At the r²SCAN+SOC level, Zr3C2 (space group R-3c, No. 167) shows a volume of 15.5 Å³ per atom.

According to r²SCAN+SOC, In2Ga4N3Sb3 (space group P3m1) has a volume of 20.9 Å³ per atom.